First-principles data

Hartree-Fock run on Cs2SnHgBr6 (Fm-3m), point defect V_Sn^{×}, supercell size: 40 atoms finished: largest local spin magnetic moment μ_spin = 0.260 μ_B
DFT (PBEsol) run on MgHf2Zr (P4mm), (110) surface, 10.9 Å film finished: γ_surf = 1.69 J/m2
HSE06 hybrid DFT run on Pd4Ag3 (I4/mmm), (101) surface, 8.3-Å-thick slab finished: calculated E_gap = 0.00 eV
HSE06 hybrid DFT run on Na2PdSe2 (Cmc21), (100) surface, 7.4-Å-thick slab finished: ionization energy = 4.07 eV